Simulation summary

Q: What does r²SCAN give for Si: the Si(001) surface with 1 Cl, 3 Ge and 2 Si added, structure b0c25b?
A: The energy relative to the starting structure is -1.65 eV.